Calculated properties

a mean-field microkinetic model on rev-vdW-DF2 (worse than guessing on published processes) run on thermal ALD of Mo on Mo(110) from Mo(C6H6)(CO)3, then H2O2, doses: 10 Pa for 2 s then 100 Pa for 10 s, with 5 s purges (remark: this model missed its lab check; the model has no sink for the precursor's carbon, so any that stays limits growth; saturation is unsure, as dense layers rebuild the surface; no growth of Mo, with solid MoO2 favoured; that may be false, as this functional puts deposition too far uphill; the lack of growth may be false, as a ligand can't leave in the model) finished: net Mo growth per cycle (100 °C) = 0.00 atoms/nm², net Mo growth per cycle (200 °C) = 0.00 atoms/nm²